[rev-vdW-DF2] Cu3Al2InSe6 in C2 (remark: doubtful: it includes the strain energy of another functional's geometry): alloy formation enthalpy from the P-4m2 parent compounds CuAlSe2 and CuInSe2 = -8.227 meV/atom